Calculations on Pt5SrSi3 (space group Cmcm) with r2SCAN meta-GGA yield an interband ε2 at 3 eV of 11 and an interband ε2 at 5 eV of 6.7.
Calculations on Mg5InGa (space group C2/c) with r2SCAN meta-GGA yield an interband ε2 at 3 eV of 6.3 and an interband ε2 at 5 eV of 1.1.
Calculations on Pd4La2Si3P (space group P4mm) with r2SCAN meta-GGA yield an interband ε2 at 0.5 eV of 39, an interband ε2 at 0.75 eV of 34, an interband ε2 at 1 eV of 23, an interband ε2 at 1.25 eV of 16, an interband ε2 at 1.5 eV of 12 and an interband ε2 at 2 eV of 11.
Calculations on Al6Ga2Ni (space group P-62m) with r2SCAN meta-GGA yield an interband ε2 at 0.5 eV of 55, an interband ε2 at 0.75 eV of 52, an interband ε2 at 1 eV of 52, an interband ε2 at 1.25 eV of 42, an interband ε2 at 1.5 eV of 52 and an interband ε2 at 2 eV of 41.
Calculations on Y2CSb (space group R-3m) with r2SCAN meta-GGA yield an interband ε2 at 0.5 eV of 13, an interband ε2 at 0.75 eV of 17, an interband ε2 at 1 eV of 9.6, an interband ε2 at 1.25 eV of 16, an interband ε2 at 1.5 eV of 17 and an interband ε2 at 2 eV of 11.
Calculations on GaCu5La6 (space group Cmmm) with r2SCAN meta-GGA yield an interband ε2 at 3 eV of 8.8 and an interband ε2 at 5 eV of 7.8.
Calculations on NbPd2Pt3 (space group P21/m) with r2SCAN meta-GGA yield an interband ε2 at 0.5 eV of 83, an interband ε2 at 0.75 eV of 60, an interband ε2 at 1 eV of 43, an interband ε2 at 1.25 eV of 40, an interband ε2 at 1.5 eV of 44 and an interband ε2 at 2 eV of 39.
Calculations on PtFe2Nb (space group P4/mmm) with r2SCAN meta-GGA yield an interband ε2 at 0.5 eV of 35, an interband ε2 at 0.75 eV of 32, an interband ε2 at 1 eV of 29, an interband ε2 at 1.25 eV of 25, an interband ε2 at 1.5 eV of 29 and an interband ε2 at 2 eV of 40.
Calculations on Ru2VTa3 (space group P4/mmm) with r2SCAN meta-GGA yield an interband ε2 at 3 eV of 22 and an interband ε2 at 5 eV of 15.
With r2SCAN+rVV10, we obtain for UBi (space group Pm-3m) an interband ε2 at 0.5 eV of 32, an interband ε2 at 0.75 eV of 25, an interband ε2 at 1 eV of 29, an interband ε2 at 1.25 eV of 25, an interband ε2 at 1.5 eV of 20 and an interband ε2 at 2 eV of 21.
Calculations on GaCa2Si3 (space group Imm2) with r2SCAN meta-GGA yield an interband ε2 at 3 eV of 13 and an interband ε2 at 5 eV of 7.6.
Calculations on Al5RhHf (space group P4/mmm) with r2SCAN meta-GGA yield an interband ε2 at 0.5 eV of 13, an interband ε2 at 0.75 eV of 20, an interband ε2 at 1 eV of 19, an interband ε2 at 1.25 eV of 17, an interband ε2 at 1.5 eV of 16 and an interband ε2 at 2 eV of 20.